{"compound": "ZrCl₄/a-Si₃N₄ (4.3 F nm⁻², 4.3 NH nm⁻²)", "system": "intact molecule, surface coverage 0.86 nm^-2", "method": "r2SCAN+rVV10", "remark": "one small patch, and a learned potential made the glass; the surface is metastable, as it has a lower form", "surface distortion energy [eV]": 0.31, "distortion energy of the adsorbate, E_dist,ads [eV]": 0.33, "interaction energy between the deformed adsorbate and the deformed surface [eV]": -1.61, "nonlocal dispersion contribution to the adsorption energy [eV]": -0.40, "ZPE change on adsorption [eV]": 0.02, "ω_max of the adsorbate (harmonic) [1/cm]": 396}